VO2 (space group P21/c) was studied in DFT-HSE06, where its theoretical least direct gap equals 2.03 eV.
TiMn8Sr5Ba4O27 (space group #160) was studied in DFT-r2SCAN, where its formation energy equals -2.69 eV/atom.